crystal & space group & system & theory & remark & result \\
\hline
trigonal InGaAs$_{2}$ & P3m1, no. 156 & (11$\bar{2}$0) slab, film thickness 8.3 Å & GGA-PBEsol & - & mean distance to the nearest neighbour 2.483 Å; distance between the film's outermost nuclei 6.981 Å; shortest distance between two atoms 2.414 Å \\
trigonal AlGaN$_{2}$ & P3m1, no. 156 & (11$\bar{2}$0) slab, film thickness 6.3 Å & GGA-PBEsol & - & mean distance to the nearest neighbour 1.843 Å; distance between the film's outermost nuclei 4.821 Å; shortest distance between two atoms 1.797 Å \\
hexagonal Mg$_{5}$Pb & P$\bar{6}$2m, no. 189 & (10$\bar{1}$0) slab, film thickness 14.5 Å & GGA-PBEsol & - & mean distance to the nearest neighbour 3.134 Å; distance between the film's outermost nuclei 12.81 Å; shortest distance between two atoms 3.041 Å \\
monoclinic YTaO$_{4}$ & P2$_{1}$, no. 4 & (100) slab, film thickness 5.1 Å & GGA-PBEsol & - & mean distance to the nearest neighbour 1.969 Å; distance between the film's outermost nuclei 4.409 Å; shortest distance between two atoms 1.843 Å \\
orthorhombic Sb$_{2}$Se$_{3}$ & Pnma, no. 62 & 2D form, 1 monolayer & rev-vdW-DF2 & - & mean distance to the nearest neighbour 2.729 Å; height between the outermost atoms 6.329 Å; lattice constant a 4.013 Å; lattice constant b 9.755 Å \\
rhombohedral TiHfCN & R3m, no. 160 & (11$\bar{2}$0) slab, film thickness 7.9 Å & GGA-PBE & - & mean distance to the nearest neighbour 2.104 Å; distance between the film's outermost nuclei 6.323 Å; shortest distance between two atoms 2.011 Å \\
ZnSn2O5 & Cmcm & (001) surface, 15.4 Å film & GGA-PBEsol & - & mean distance to the nearest neighbour 2.000 Å; distance between the film's outermost nuclei 13.79 Å; shortest distance between two atoms 1.891 Å \\
hexagonal MoSi$_{2}$ & - & (0001) slab, film thickness 8.8 Å & r²SCAN & - & mean distance to the nearest neighbour 2.493 Å; distance between the film's outermost nuclei 6.640 Å; shortest distance between two atoms 2.442 Å \\
monoclinic Al$_{4}$GeO$_{8}$ & C2/m, no. 12 & (001) slab, film thickness 22.7 Å & r²SCAN & - & mean distance to the nearest neighbour 1.787 Å; distance between the film's outermost nuclei 21.82 Å; shortest distance between two atoms 1.710 Å \\
MnSeO3 & Pnma & (100) surface, 12.0 Å film & r²SCAN & not the ground state & mean distance to the nearest neighbour 1.809 Å; distance between the film's outermost nuclei 11.04 Å; shortest distance between two atoms 1.715 Å \\
orthorhombic CaZn$_{2}$Si$_{2}$ & Imm2, no. 44 & (100) slab, film thickness 8.2 Å & GGA-PBE & - & mean distance to the nearest neighbour 2.615 Å; distance between the film's outermost nuclei 6.393 Å; shortest distance between two atoms 2.446 Å \\
2H-WTe$_{2}$ & - & 2D form, 3-layer slab & rev-vdW-DF2 & - & mean distance to the nearest neighbour 2.736 Å; height between the outermost atoms 17.75 Å; mean spacing of the layers 7.053 Å \\
hexagonal HfSe$_{2}$ & P6$_{3}$/mmc, no. 194 & 2D form, 1 monolayer & PBE+D3(BJ) & - & mean distance to the nearest neighbour 2.691 Å; height between the outermost atoms 3.368 Å; lattice constant a 3.636 Å \\
orthorhombic PtNiGe$_{2}$ & Pmc2$_{1}$, no. 26 & (010) slab, film thickness 17.9 Å & GGA-PBEsol & - & mean distance to the nearest neighbour 2.391 Å; distance between the film's outermost nuclei 16.43 Å; shortest distance between two atoms 2.356 Å \\
CrTaO4 & Pmn21 & (100) surface, 7.6 Å film & GGA-PBEsol & - & mean distance to the nearest neighbour 1.845 Å; distance between the film's outermost nuclei 8.727 Å; shortest distance between two atoms 1.738 Å \\
trigonal MgZnO$_{2}$ & P3m1, no. 156 & (11$\bar{2}$0) slab, film thickness 6.5 Å & GGA-PBEsol & - & mean distance to the nearest neighbour 1.905 Å; distance between the film's outermost nuclei 4.978 Å; shortest distance between two atoms 1.864 Å \\